First-principles data

Sc₅Bi₃S (P6₃/mcm, #193) | r2SCAN | maximum ρλ over the transport axes: 41.3 ×10⁻¹⁶ Ω m² | degree of spin polarization of the current: 14 %
tetragonal MnFeAs | r2SCAN | mean net atomic charge of Mn from Bader analysis: 0.84 e | mean net atomic charge of Fe from Bader analysis: 0.32 e | mean net atomic charge of As from Bader analysis: -1.16 e